First-principles data

Calculations on the band of the symmetric N-H stretch of NH2 bonded to Si (2 modes per cell) at the reacting site after the step N-H* + HfCl4 → N-HfCl3* + HCl on α-cristobalite SiO₂(101) at a coverage of 4.9 NH₂ nm⁻² (1.6 nm² surface cell) with rev-vdW-DF2 (remark: one of several forms of this termination; the product may have lower forms) yield a mean length of the stretching bonds of 1.024 Å.